According to r2SCAN meta-GGA, cubic Ti4CN3 (Pm-3m) has a density of 5.30 g/cm³, a cohesive energy of 6.82 eV/atom and a states at Fermi level of 0.36 per eV per atom.
At the HSEsol level, hexagonal YHSe (P63/mmc) shows a net magnetic moment of 0.00 μB per atom.
According to r²SCAN+U+rVV10, Li2Co(PO4)F (Pnma) has a net magnetic moment of 0.00 μB per atom.
According to DFT (PBE), rhombohedral Cs2NaMn3F12 (R-3) has a net magnetic moment of 0.67 μB per atom.
According to r2SCAN meta-GGA, trigonal Y2CF2 (P-3m1) has a formation energy of -2.70 eV per atom.
According to DFT (PBE), Na2H(OH) (P42/m) has a density of 1.48 g/cm³, an energy above competing phases of 28 meV/atom and a cohesive energy of 2.81 eV/atom.
At the HSE06 hybrid DFT level, KLiSO4 (I-4) shows a net magnetic moment of 0.00 μB per atom.
At the HSE06 hybrid DFT level, monoclinic BiOsO4 (C2/c) shows a formation energy of -1.05 eV per atom.